First-principles data

We ran r²SCAN+rVV10 on Cu7Li22Ge7Te4 (R3m) and found that its cell volume per atom is 15.5 Å3/atom.
When SnLaPb2NaSe5 (P1) is calculated with r²SCAN, the cell volume per atom is 28.9 Å3/atom.
When TaZrN3 (R-3) is calculated with HSE06+D3, the cell volume per atom is 11.8 Å3/atom.
When V5Nb3O20 (P4/n) is calculated with r²SCAN+U, the cell volume per atom is 12.9 Å3/atom.